Computed values

* monoclinic Pb4Se3 in C2/m, No. 12: DFT (LDA) D(E) averaged from about 0.4 eV below to about 0.4 eV above E_F 0.359 states/eV per atom
* Ru6IrAg in P4/mmm, neutral Ir vacancy, 32-atom cell, from the pure elements: DFT (LDA) (remark: doubtful: it includes the strain energy of another functional's geometry) defect formation enthalpy ΔH_f 4.34 eV
* monoclinic BaMgS4Si in P21/m, No. 11, neutral S self-interstitial, cell size N_atoms = 28: GAM computed maximum bandgap in the neighbourhood of the Fermi energy 3.199 eV, computed HOMO-LUMO gap 3.199 eV
* NbCo5 in C2/c, Ru substituting for Co (next to 10 Co and 2 Nb), 1 in 30: DFT-PBEsol unit-cell parameter a 7.614 angstrom, cell length b 4.394 angstrom, c 8.587 angstrom, mean dopant-site bond length (CN = 12) 2.558 angstrom, volumetric strain based on volume per atom 0.774 %
* CsSrCl3 in P4/mbm, I substituting for Cl (2-fold site), 1 in 18: DFT-PBEsol ΔE_sub 0.98 eV
* (11-20) rhombohedral InNi2Y surface in R-3m, No. 166, 6.6 Å thick layer: DFT-r2SCAN nearest-neighbor distance averaged over all atoms 2.591 angstrom, slab thickness between the outermost nuclei 4.535 angstrom, minimum nearest-neighbour distance 2.497 angstrom
* AlC3Nb4 MAX phase: HSE12s D(E) averaged from about 0.4 eV below to about 0.4 eV above E_F 0.260 states/eV per atom
* triclinic Al3Ga2In2Sb7 in P1, No. 1, neutral missing In atom (site 1 of 2), cell size N_atoms = 28: DFT-r2SCAN (remark: doubtful: the moment doesn't fit the electron count, so bands are partly filled on this k-mesh) computed maximum bandgap in the neighbourhood of the Fermi energy 0.684 eV, computed HOMO-LUMO gap 0.000 eV
* (010) orthorhombic Mg5SSe4 surface in Immm, No. 71, 5.4 Å thick layer: PET-OMat-S (machine-learned potential) surface energy σ 0.26 J/m^2
* triclinic Cd4HgSeTe4 in P1, No. 1: SCAN (remark: doubtful: it includes the strain energy of another functional's geometry) alloy formation enthalpy from the I-4 parent compounds Cd5SeTe4 and Hg5SeTe4 4.959 meV atom⁻¹
* LaMg2Zn2, thin (100)-oriented layer, thickness: approx. 9 Å, indexing: ordered cell: HISS D(E) averaged from about 0.2 eV below to about 0.2 eV above E_F 0.594 states/eV per atom
* (010) orthorhombic GeLa5Sn2 surface in Pbam, No. 55, 6.3 Å thick layer: DFT-r2SCAN nearest-neighbor distance averaged over all atoms 3.082 angstrom, slab thickness between the outermost nuclei 5.166 angstrom, minimum nearest-neighbour distance 2.988 angstrom
* (100) tetragonal MgO2Zn surface in P-4m2, No. 115, 4.9 Å thick layer: DFT-HSE06 computed energy band gap 3.51 eV [lab value: Mg0.5Zn0.5O (alloy): band gap = 4.5 eV (film)]
* ZnHg3Te4 in Pmn21: SCAN0 computed energy band gap 1.00 eV
* Cd4HgS4Se in Imm2, (100) surface, 8.3 Å film: DFT-HSE06 computed E_g^dir 2.121 eV
* (100) tetragonal Fr2I4Sn surface in I4/mmm, No. 139, 15.3 Å thick layer: MS0 (remark: doubtful: it includes the strain energy of another functional's geometry) surface energy σ 0.06 J/m^2
* Si2GeSn in P3m1, Mg substituting for Sn (next to 3 Ge and 1 Si), 1 in 12: DFT-PBEsol (remark: doubtful) ΔE_sub 0.47 eV
* trigonal MgSnYb in P31m, No. 157, neutral missing Yb atom, 27-atom supercell, referenced to the pure elements: DFT-r2SCAN (remark: doubtful) defect formation enthalpy ΔH_f 2.19 eV
* orthorhombic C2Ga2TiZr5 in Amm2, No. 38: HISS computed energy band gap 0.00 eV
* (10-10) hexagonal Cu4Sc3Si2 surface in P-62m, No. 189, 5.5 Å thick layer: WC (remark: doubtful: it includes the strain energy of another functional's geometry) surface energy σ 2.18 J/m^2
* hexagonal Fe5Si3 in P63/mcm, No. 193: AM05 D(E) averaged from about 0.4 eV below to about 0.4 eV above E_F 0.958 states/eV per atom, electron spin polarization in an energy window around E_F -42.53 %, largest local magnetic moment (spin contribution) 1.812 μB [lab value: ordered moment = 1.55 μB (Mn5Si3 type, for Fe, other of two inequivalent Fe sites)]
* ScTi3In3 in P63/m, (0001) surface, 11.7 Å film: r2SCAN+SOC work function φ 4.12 eV
* thortveitite-type O7Sc2Si2, Sc-site Sb, 12.5% Sb-doped: DFT-HSE06 unit-cell parameter a 6.567 angstrom, cell length b 8.548 angstrom, c 4.672 angstrom, mean dopant-site bond length (CN = 6) 2.287 angstrom, volumetric strain based on volume per atom 1.401 %
* fluorite-type PtSn2, Pt-site Cd, on 1 of 8 sublattice sites: r2SCAN+SOC (remark: doubtful) D(E) averaged from about 0.4 eV below to about 0.4 eV above E_F 0.405 states/eV per atom
* rhombohedral Te2V in R3m, No. 160, nanosheet, 1L nanosheet: PBEsol+DMFT computed energy band gap 0.00 eV
* (11-20) rhombohedral AuClCsRb surface in R3m, No. 160, 12.0 Å thick layer: r2SCAN+D3(BJ) valence band maximum below the vacuum level 4.69 eV
* orthorhombic O3PbZr, Pb-site Ag (8-fold site), on 1 of 8 sublattice sites: DFT (LDA) (remark: doubtful: it includes the strain energy of another functional's geometry) ΔE_sub 3.11 eV
* tetragonal BaOSnSr2 in P4/mmm, No. 123: AM05 compression modulus 45 GPa
* Zn6S5Se in Cm, neutral H interstitial, 36-atom cell: DFT-PBEsol (remark: doubtful: the moment doesn't fit the electron count, so bands are partly filled on this k-mesh) cell spin magnetic moment 0.894 μB, largest local magnetic moment (spin contribution) 0.125 μB
* (001) orthorhombic LiO surface in Pnma, No. 62, 12.3 Å thick layer: r2SCAN+rVV10 valence band maximum below the vacuum level 4.15 eV
* Hf3TaS2TeSe5 in Pm: r2SCAN+D3(BJ) D(E) averaged from about 0.4 eV below to about 0.4 eV above E_F 0.304 states/eV per atom, Voigt–Reuss–Hill shear modulus 24.34 GPa, Young's modulus (Voigt–Reuss–Hill average) 58.59 GPa, alloy formation enthalpy from the P2/m parent compounds Hf3TaS2Se6 and Hf3TaS2Te6 10.82 meV atom⁻¹, Poisson's ratio (Voigt–Reuss–Hill average) 0.204
* cubic Cu4ZnZr in F-43m, No. 216, neutral missing Cu atom, cell size N_atoms = 24: DFT-r2SCAN D(E) averaged from about 0.4 eV below to about 0.4 eV above E_F 0.385 states/eV per atom